Calculated properties

CsCl-type iron monosilicide by DFT (PBEsol) -> average volume per atom 10.3 Å³/atom
Fe4CoPt5 (space group P4/mmm) by PET-OMat-S (machine-learned potential) -> E_f -0.21 eV atom⁻¹
W3MoSe8 (space group Pmm2), +3% biaxial strain in the (010) plane, other dimensions held by optB88-vdW -> electron band mass 0.62 m0
Al4PAs2Sb (space group P3m1) by revPBE+D3(BJ) -> harmonic mean of the directional hole effective masses 0.277 m0
MgPbSe2 (space group R3m) by DFT-LDA (remark: without LO-TO splitting) -> highest phonon wavenumber at q = 0 (without LO–TO splitting) 281 1/cm
B6N5P (space group R3) by PET-OMat-S (machine-learned potential) -> average volume per atom 6.9 Å³/atom
D019 Ti3Ga (space group P6_3/mmc), +0.75% biaxial strain in the (0001) plane by r2SCAN meta-GGA -> calculated bandgap 0.00 eV
AlBN2 (space group P-4m2) by DFT (PBEsol) -> lattice parameter a 2.796 Å, lattice constant c 4.126 Å, mass per unit volume 3.389 g cm⁻³, mean distance to the closest neighbouring atom 1.693 Å, shortest B–X distance (X in the first shell) 1.643 Å, distance from B to its farthest first-shell neighbor 1.643 Å
WTiO4 (space group Cmmm) by DFT-LDA (remark: doubtful: it includes the strain energy of another functional's geometry) -> E_f -2.78 eV atom⁻¹
beta-silicon nitride, at 9 GPa by DFT (PBE) -> calculated minimum direct band gap 4.641 eV; vs measured: Si3N4 (γ, spinel, Fd-3m) at ambient pressure: band gap 5.05 eV
wurtzite cadmium telluride (space group P6_3mc) by DFT-LDA -> lowest zone-center optical phonon frequency (negative if imaginary) 29.20 1/cm
Pt3NiV2Si2 (space group Pm) by DFT (PBE) -> DOS near EF (about ±0.2 eV) 0.778 states/eV per atom, DOS spin polarization near EF 5.45 %, maximum spin magnetic moment on a single atom 0.957 μB
Ba2TiPbO6 (space group Amm2), +3% biaxial strain in the (001) plane by TPSS -> harmonic mean of the directional hole effective masses 1.285 m0
ZrN (space group P63/mmc), +1% uniaxial strain along [0001] by DFT-LDA (remark: doubtful) -> avg. Fermi velocity vF 4.725 10⁵ m/s
Ba2ZrTiO6 (space group Fm-3m), -1.5% uniaxial strain along [110], other dimensions held by DFT-LDA -> strain-induced change in total energy 3.334 meV/atom, σ (uniaxial, tension positive) -5.220 GPa
tantalum ditelluride, ultrathin sheet by r2SCAN meta-GGA -> DOS near EF (about ±0.2 eV) 0.902 states/eV per atom